DFT results

## monoclinic ordered Ga₀.₅Al₀.₅As [Cm, no. 8], uniaxial [100] strain of +1.6%
DFT-PBEsol results
hole effective mass (harmonic mean over directions): 0.148 m_e
elastic strain energy: 2.149 meV/atom
tension-positive uniaxial stress: 1.909 GPa

## orthorhombic ordered PbZr₀.₅Ti₀.₅O₃ [Amm2, no. 38], (001) biaxial strain, ε = +1.5%
DFT-PBEsol results
hole effective mass (harmonic mean over directions): 0.576 m_e
elastic strain energy: 3.706 meV/atom
mean in-plane stress (negative in compression): 3.151 GPa

## trigonal ordered MgS₀.₅Se₀.₅ [P3m1, no. 156]
DFT-PBEsol results
hole effective mass (harmonic mean over directions): 0.763 m_e

## tetragonal BaTiO3 [P4mm], -1.2% biaxial strain in the (110) plane
DFT-r2SCAN results
remark: doubtful
hole effective mass (harmonic mean over directions): 1.217 m_e

## trigonal ordered Cd₀.₅Zn₀.₅Te [P3m1, no. 156]
mBJ results
hole effective mass (harmonic mean over directions): 0.373 m_e

## AgNbO2S [Ima2]
RPBE results
hole effective mass (harmonic mean over directions): 0.778 m_e

## InAl4P5 [R3m], +0.5% uniaxial strain along [0001]
DFT-PBEsol results
hole effective mass (harmonic mean over directions): 0.359 m_e
elastic strain energy: 0.223 meV/atom
tension-positive uniaxial stress: 0.688 GPa

## rhombohedral Mg1 Pb1 S1 Se1 [R3m, no. 160]
DFT-PBE results
hole effective mass (harmonic mean over directions): 0.298 m_e
shear modulus (VRH average): 29.85 GPa
Young's modulus (Voigt–Reuss–Hill average): 76.16 GPa
C11: 90.86 GPa
C12: 37.14 GPa

## tetragonal Cd4 Pb1 S4 Se1 [I-4m2, no. 119], (100) biaxial strain, ε = +1.5%
PBE+D3 results
hole effective mass (harmonic mean over directions): 1.488 m_e

## rhombohedral Bi1 Cl12 K4 P1 [R-3m, no. 166]
DFT-PBEsol results
hole effective mass (harmonic mean over directions): 1.984 m_e

## orthorhombic ordered Ta₁.₅Nb₀.₅O₅ [Pmm2, no. 25], (001) biaxial strain, ε = +1.5%
GLLB-SC results
hole effective mass (harmonic mean over directions): 2.162 m_e

## SnSi5C6 [P3m1]
DFT-PBEsol results
hole effective mass (harmonic mean over directions): 0.598 m_e
shear modulus (VRH average): 156.9 GPa
Young's modulus (Voigt–Reuss–Hill average): 373.8 GPa
C11: 428.2 GPa
C12: 106.1 GPa

## cubic lithium yttrium bromide (Li₃YBr₆) [Fm-3m, no. 225]
DFT-r2SCAN results
remark: doubtful
hole effective mass (harmonic mean over directions): 1.222 m_e

## rhombohedral Sc1 Se2 Tl1 [R-3m, no. 166]
DFT-PBE results
hole effective mass (harmonic mean over directions): 0.238 m_e

## tetragonal ordered MgS₀.₅Te₀.₅ [P4/mmm, no. 123], at 2 GPa
DFT-PBEsol results
remark: doubtful
hole effective mass (harmonic mean over directions): 0.353 m_e

## monoclinic ordered MgTe₀.₂₅Se₀.₂₅S₀.₅ [Cm, no. 8]
revPBE results
remark: doubtful
hole effective mass (harmonic mean over directions): 0.711 m_e

## tetragonal sodium lanthanum titanate (NaLaTi₂O₆) [P4/mmm, no. 123]
LAK results
remark: doubtful
hole effective mass (harmonic mean over directions): 1.261 m_e

## InGa2AlSe6 [Cm]
PBE+D3 results
remark: doubtful
hole effective mass (harmonic mean over directions): 0.723 m_e

## monoclinic ordered Ga₀.₂₅Al₀.₇₅N [Pm, no. 6], (010) biaxial strain, ε = -1%
DFT-r2SCAN results
hole effective mass (harmonic mean over directions): 0.697 m_e
elastic strain energy: 2.830 meV/atom
mean in-plane stress (negative in compression): -4.270 GPa

## tetragonal Ba3 Hf1 O9 Sn2 [P4/mmm, no. 123], uniaxial [110] strain of +1%
DFT-PBEsol results
remark: doubtful
hole effective mass (harmonic mean over directions): 1.824 m_e

## tetragonal Br2 Cl4 Cs1 Rb1 Sn1 [I-4m2, no. 119]
DFT-PBE results
remark: doubtful: the differences between the cells may be largely numerical noise or rounding
hole effective mass (harmonic mean over directions): 1.620 m_e

## hexagonal Li6 Mn1 O4 [P6₃mc, no. 186]
DFT-PBEsol results
remark: doubtful
hole effective mass (harmonic mean over directions): 6.250 m_e

## berlinite (AlPO4) [P3121]
DFT-PBEsol results
remark: doubtful
hole effective mass (harmonic mean over directions): 3.735 m_e

## Ga5AlP6 [Cm], -2% uniaxial strain along [010]
PBE+D3 results
hole effective mass (harmonic mean over directions): 0.231 m_e

## SrPbTiSnO6 [Pmmm]
LDA+U results
hole effective mass (harmonic mean over directions): 0.589 m_e

## rhombohedral Bi1 Li2 Nb1 O6 [R3, no. 146]
RPBE results
hole effective mass (harmonic mean over directions): 2.292 m_e

## orthorhombic ordered W₀.₇₅Mo₀.₂₅S₂ [Imm2, no. 44]
PBE+D3(BJ) results
hole effective mass (harmonic mean over directions): 0.659 m_e

## SnSeO5 [Pnma]
DFT-r2SCAN results
remark: doubtful
hole effective mass (harmonic mean over directions): 1.605 m_e

## InGaS2 [P-6m2]
r2SCAN+D3(BJ) results
hole effective mass (harmonic mean over directions): 0.411 m_e

## trigonal Ga1 In1 N3 Sc1 [P3m1, no. 156], (10-10) biaxial strain, ε = -2.4%
DFT-PBE results
remark: doubtful
hole effective mass (harmonic mean over directions): 0.666 m_e

## GeSi3 [P3m1], +3% biaxial strain in the (0001) plane
DFT-r2SCAN results
hole effective mass (harmonic mean over directions): 0.190 m_e
elastic strain energy: 25.05 meV/atom
mean in-plane stress (negative in compression): 6.172 GPa

## monoclinic ordered InSe₀.₂₅S₀.₇₅ [Pm, no. 6], [001], [010] shear strain component = +2.4%
MS2 results
hole effective mass (harmonic mean over directions): 0.334 m_e